Q: What does DFT-PBEsol give for the V_Rb^× defect (13-fold site) in Rb5RhSeO2 (P4/mmm) (36-atom supercell, referenced to the pure elements)?
A: The defect formation enthalpy ΔHf is 1.42 eV.